Crystal; Case; Method; Remark; Result
Cl on O's site in amorphous In-Zn oxide (In:Zn = 5:1); at an O site originally bonded to In at 2.04 Å, In at 2.07 Å, In at 2.11 Å, Fermi level at the conduction band minimum, against ½Cl2 and ½O2; DD-PBE0; "a learned potential made the glass; not checked against measurements; one site in one model; it settled at another place or with other bonds"; formation energy (charge +1) 0.53 eV
CC(O)O(ads) on Pt(111); -; rev-vdW-DF2; this method missed its lab check; formation energy (against CH4(g), H2O(g) and H2(g)) 3.96 eV
CHCHCCHCHCHC–NiSi(010) adsorption system (nickel/silicon surface termination, Miller indices in the b < a < c setting); -; r2SCAN+rVV10//rev-vdW-DF2; "the same calculation in rev-vdW-DF2 missed its lab check; the surface itself rearranges"; formation energy (against CH4(g) and H2(g)) 7.15 eV
gallium vacancy near the interface of Si3N4 with the two polar faces of Al0.25Ga0.75N; 3.2 Å into the Al0.25Ga0.75N from interface 1, the metal face, (0001), of Al0.25Ga0.75N against Si3N4, at a site bonded to 4 N, Fermi level at the VBM of Al0.25Ga0.75N, against α-Ga; HSE06; "one site in one model; the defect moves or rebonds away from this site; a hybrid's energy for a metal is a doubtful reference; not checked against measurements"; "formation energy (charge +4) 4.24 eV; formation energy (charge +3) 4.40 eV"
cyclo[CH2CH2CH2CH2CH2CH]* on Si/Ti-terminated Ti5Si3(0001); -; r2SCAN+rVV10//rev-vdW-DF2; "the same calculation in rev-vdW-DF2 missed its lab check; run without spin, with rev-vdW-DF2's change with spin added; the program warned about an electronic state"; formation energy (against CH4(g) and H2(g)) 3.17 eV
AlHI adsorbed on Al/Cu-terminated η2-CuAl(001) (axes b < c < a); -; optB88-vdW//rev-vdW-DF2; the same calculation in rev-vdW-DF2 missed its lab check; formation energy (against Al(s) and HI(g)) -2.14 eV
interstitial O near a-SiO2 on a-InGaZnO4, model 2; 4.0 Å into the amorphous InGaZnO4 from interface 2, bonded to 2 In + 1 Zn at charge +1, bonded to 2 In + 1 Zn at charge -2, Fermi level at the VBM of amorphous InGaZnO4, against O2 molecules; r2SCAN; "one site in one model; the defect moves or rebonds away from this site; not converged with the cell's size; not checked against measurements"; formation energy (charge -2) 2.21 eV
interstitial H near the interface of Si2N2O on Si(001); 1.0 Å into the Si from interface 1, bonded to 1 Si at charge +1, bonded to 1 Si at charge -1, Fermi level at the VBM of Si, against H2 molecules; HSE06; "one site in one model; not checked against measurements"; formation energy (charge 0) 1.26 eV
Rh(CH2CHCH2) adsorbed on silicon-terminated RhSi(011) with the MnP structure (lattice axes b < a < c) and a precoverage of 6.3 Cl per nm²; 1.58 nm² cell; RPBE//rev-vdW-DF2; the same calculation in rev-vdW-DF2 missed its lab check on clean surfaces; "formation energy (against Rh(s), CH4(g) and H2(g)) 3.47 eV; change in adsorption energy from the clean surface (positive if weaker) 0.65 eV"
single H trapped in an O vacancy in amorphous In2O3 (150-atom models); mean over sites, Fermi level at the conduction band minimum, against ½O2 and ½H2; DD-PBE0; "a learned potential made the glass; not checked against measurements"; formation energy (charge +1) 2.53 eV
atomic N adsorbed on Sc/Si-terminated ScSi(010) (axes c < a < b); -; rev-vdW-DF2; "this method missed its lab check; a site beneath the surface is lower"; formation energy (against NH3(g) and H2(g)) -0.11 eV
Ga_As substitutional defect near the HfO2/GaAs(110) interface; 3.1 Å into the GaAs from interface 1, the upper (110) face of GaAs against HfO2, at a site bonded to 4 Ga, Fermi level at the VBM of GaAs, against α-Ga and grey As; HSE06; "one site in one model; a hybrid's energy for a metal is a doubtful reference; not checked against measurements"; "formation energy (charge +1) 1.99 eV; formation energy (charge 0) 2.12 eV; formation energy (charge -1) 2.97 eV; formation energy (charge -2) 3.56 eV"
N_i point defect near the interface of a-Al2O3 on a-InGa3Zn2O8; 0.7 Å into the amorphous InGa3Zn2O8 from interface 2, bonded to 1 In + 2 O at charge +3, bonded to 1 Ga + 1 O + 2 Zn at charge -1, Fermi level at the VBM of amorphous InGa3Zn2O8, against N2 molecules; HISS; "one site in one model; includes a wider rearrangement of the stack; not checked against measurements"; "formation energy (charge +2) -2.61 eV; formation energy (charge +1) 0.06 eV"
TaBr adsorbed on the Al-terminated Al3Ta(110) surface precovered with 6.5 Al atoms/nm²; 1.4 nm² cell; r2SCAN+rVV10//rev-vdW-DF2; the same calculation in rev-vdW-DF2 missed its lab check on clean surfaces; "formation energy (against Ta(s), HBr(g) and H2(g)) -0.84 eV; change in adsorption energy from the clean surface (positive if weaker) -0.51 eV"
CH3CH2O adsorbed on CH2CHCH2-precovered Rh(111) with 3.0 CH2CHCH2 per nm²; 1.01 nm² cell; r2SCAN+rVV10//rev-vdW-DF2; "the same calculation in rev-vdW-DF2 missed its lab check on clean surfaces; the slab's lower magnetic state isn't used"; "formation energy (against CH4(g), H2O(g) and H2(g)) 1.38 eV; change in adsorption energy from the clean surface (positive if weaker) 0.19 eV"
near-interfacial V_O in Si0.75Ge0.25(001)/SiO2/HfO2 (Si0.75Ge0.25 pseudomorphic to Si); 1.3 Å into the amorphous SiO2 from interface 1, the upper (001) face of Si0.75Ge0.25 against SiO2, at a site bonded to 2 Si, Fermi level at the VBM of Si0.75Ge0.25, against O2 molecules; HISS; "one site in one model; not checked against measurements"; formation energy (charge 0) 6.23 eV
an O vacancy holding one H in amorphous In-Ta oxide (In:Ta = 5:1); mean over sites, Fermi level at the conduction band minimum, against ½O2 and ½H2; HISS; "a learned potential made the glass; not checked against measurements; single trapped electrons weren't searched, and may be lower in hybrids; at some sites another trap is over 1 eV lower"; formation energy (charge -1) 4.64 eV
CH3NH adsorbate on Al/Cu-terminated θ-phase CuAl2(101); -; RPBE//rev-vdW-DF2; the same calculation in rev-vdW-DF2 missed its lab check; formation energy (against CH4(g), NH3(g) and H2(g)) 0.62 eV
CHOH adsorbed on C2H5-precovered Ru(10-15) with 5.9 C2H5 per nm²; 1.35 nm² cell; RPBE//rev-vdW-DF2; "the same calculation in rev-vdW-DF2 missed its lab check on clean surfaces; the layer rearranges into a higher form than its reference, and a lower one may exist; the layer has a lower arrangement that the search missed; the search may have missed a lower arrangement of the layer"; "formation energy (against CH4(g), H2O(g) and H2(g)) 2.38 eV; change in adsorption energy from the clean surface (positive if weaker) 0.88 eV"
O vacancy near the nitrided SiO2/Si(001) interface; 0.1 Å into the amorphous SiO2 from interface 1, at a site bonded to 2 Si, Fermi level at the VBM of Si, against O2 molecules; HISS; "one site in one model; not checked against measurements"; formation energy (charge 0) 5.34 eV
O interstitial in amorphous In-Ga-Zn-O (In:Ga:Zn = 2:1:3); at a site where it rests at charge 0 as a peroxide ion, with O bonded to Zn at 2.01 Å, Ga at 2.13 Å, Zn at 2.39 Å, and O bonded to Zn at 1.98 Å, Zn at 2.09 Å, In at 2.50 Å, Fermi level at the conduction band minimum, against ½O2; HISS; "a learned potential made the glass; not checked against measurements, and a related check on crystals missed; one site in one model; includes a lasting rearrangement of the glass"; formation energy (charge -2) -1.15 eV
Al-site In near the a-Al2O3/a-InGaZnO4 interface; 4.5 Å into the amorphous Al2O3 from interface 2, at a site bonded to 5 O, Fermi level at the VBM of amorphous InGaZnO4, against tetragonal In and fcc Al; HISS; "one site in one model; not converged with the cell's size; a hybrid's energy for a metal is a doubtful reference; not checked against measurements"; formation energy (charge 0) 4.22 eV
Ir(cyclo[CCHCHCHCH]) adsorbed on Si-terminated IrSi(011) (axes b < a < c) precovered with 15.3 Si per nm²; 1.57 nm² cell; RPBE//rev-vdW-DF2; "the same calculation in rev-vdW-DF2 missed its lab check on clean surfaces; an adsorbed state may be short-lived; the layer is metastable"; "formation energy (against Ir(s), CH4(g) and H2(g)) 5.74 eV; change in adsorption energy from the clean surface (positive if weaker) -1.17 eV"
SiCl3 on PF3-precovered (1.9 nm⁻²) Ni-terminated δ-Ni2Si(100), b<a<c; 1.05 nm² cell; r2SCAN+rVV10//rev-vdW-DF2; the same calculation in rev-vdW-DF2 missed its lab check on clean surfaces; "formation energy (against HCl(g), SiH4(g) and H2(g)) -4.31 eV; change in adsorption energy from the clean surface (positive if weaker) -0.09 eV"